First-principles data

1. amorphous MoO3 surface bearing 4.1 OH groups per square nanometer, a model of the native oxide on Mo metal, reaction O-H* + HfCl4 → O-HfCl3* + HCl at a full inhibitor layer of bis(dimethylamino)dimethylsilane (bound by SiMe2(NMe2)2 + H* → SiC4H12N* + C2H7N; 2.0 per nm²), supercell area of 1.46 nm²: rev-vdW-DF2//r2SCAN+rVV10 (remark: not checked against measurements; from a constrained structure, not a true saddle; one patch of a glass that a learned potential made; the products lie above the transition state; the top may be a constrained point on the way into the layer) transition-state energy (relative to the separated reactants) -0.59 eV, shift of the transition-state energy by the inhibitor (inhibited less uninhibited surface, each at its best site) -0.10 eV
2. a-HfO2 with a surface OH coverage of 6.7 per nm², reaction [C6H4N3]* + Hf(NMe2)4 → NMe2* + [C6H4N3]Hf(NMe2)3* (Hf(NMe2)4 = tetrakis(dimethylamido)hafnium) at a full inhibitor layer of benzotriazole (bound by benzotriazole + OH* → C6H4N3* + H2O; 4.2 per nm²), supercell area of 1.19 nm²: HSE06-D3(BJ)//r2SCAN+rVV10 (remark: not checked against measurements; a product has no bond to the surface, and might desorb; one patch of a glass that a learned potential made) reaction energy (from the separated reactants to the adsorbed products) -0.63 eV
3. hydroxyl-covered hexagonal La2O3(0001) (OH coverage 10.0 nm⁻²), reaction MoCl5 → MoCl4* + Cl* at a full inhibitor layer of butanethiol (bound by BuSH + OH* → C4H9S* + H2O; 5.8 per nm²), 1.20 nm² periodic slab, gas held at 10 Pa: transition-state theory on HSE06-D3(BJ)//r2SCAN+rVV10 (remark: not checked against measurements; a structure isn't fully relaxed; a surface atom is drawn up, over an unknown barrier; from a constrained structure, not a true saddle; its electronic state is in doubt; the final products' energy is unknown; the slab has a lower form; the surface has many forms, and lower ones may exist; with estimated vibrations) log10 of the net rate per site in s⁻¹, ignoring competing reactions (250 °C) -32.6, log10 of the net rate per site in s⁻¹, ignoring competing reactions (400 °C) -25.7, log10 of the net rate per site in s⁻¹, ignoring competing reactions (550 °C) -21.3
4. (0001) surface of wurtzite CoO bearing 5.7 bridging OH groups per square nanometre, representing cobalt native oxide, reaction O-H* + MoO2Cl2 → O-MoO2Cl* + HCl at a full inhibitor layer of aniline (bound by aniline + OH* → C6H6N* + H2O; 3.6 per nm²), supercell area of 1.40 nm²: r2SCAN+rVV10 (remark: not checked against measurements) transition-state energy (relative to the separated reactants) -1.19 eV, activation barrier (from the adsorbed state) 0.76 eV, shift of the transition-state energy by the inhibitor (inhibited less uninhibited surface, each at its best site) 0.45 eV, reaction energy (from the separated reactants to the adsorbed products) -1.59 eV, reaction energy (from the separated reactants to the separated products) -1.12 eV
5. a-SiO2 with a surface OH coverage of 4.1 per nm², reaction O-H* + CoCp(CO)2 → O-Co(CO)2* + CpH (CoCp(CO)2 = dicarbonyl(cyclopentadienyl)cobalt) at a full inhibitor layer of acetic acid (bound by AcOH + OH* → C2H3O2* + H2O; 3.4 per nm²), 1.45 nm² periodic slab, gas held at 10 Pa: transition-state theory on optB88-vdW//r2SCAN+rVV10 (remark: not checked against measurements; from a constrained structure, not a true saddle; one patch of a glass that a learned potential made; the slab has a lower form; with estimated vibrations) log10 of the net rate per site in s⁻¹, ignoring competing reactions (150 °C) -23.0, log10 of the net rate per site in s⁻¹, ignoring competing reactions (250 °C) -18.7, log10 of the net rate per site in s⁻¹, ignoring competing reactions (350 °C) -15.7
6. dimerized Si(100) (2×1) with one Si-H bond on every dimer atom vs. a-SiO2 with [OH] = 4.1 nm⁻², initial uptake of bis(2,4-dimethylpentadienyl)ruthenium with no inhibitor, partial pressure of the precursor: 10 Pa: transition-state theory on optB88-vdW//r2SCAN+rVV10 (no better than guessing on published processes) (remark: r2SCAN+rVV10 missed its lab check on sticking probabilities; first steps on ideal surfaces, not a film's selectivity; one patch of a glass that a learned potential made; the slab has a lower form; this approach missed its lab check on selectivity; uptake on H-terminated Si may be too low; uptake on SiO2 is rough) log10 of the uptake rate on H-terminated Si over that on SiO2 (250 °C) -3.9, log10 of the uptake rate on H-terminated Si over that on SiO2 (350 °C) -3.5
7. W(110) (clean surface), reaction MoOF4 → MoF4* + O* at a full inhibitor layer of butanethiol (bound by BuSH → C4H9S* + ½ H2; 6.1 per nm²), less one molecule per cell,, supercell area of 1.48 nm²: optB88-vdW//r2SCAN+rVV10 (remark: not checked against measurements; the reference layer relaxed to a lower form; the top may be a constrained point on the way into the layer) transition-state energy (relative to the separated reactants) -1.42 eV, shift of the transition-state energy by the inhibitor (inhibited less uninhibited surface, each at its best site) 2.21 eV
8. H-passivated Ge(100)-2×1 with each dimer atom bonded to one H, reaction Ge-H* + SiCl4 → Ge-SiCl3* + HCl, 1.28 nm² periodic slab, gas held at 10 Pa: transition-state theory on rev-vdW-DF2//r2SCAN+rVV10 (remark: this method missed its lab check on sticking probabilities; with estimated vibrations) log10 of the rate constant of the reaction from the adsorbed state in s⁻¹ (250 °C) -2.7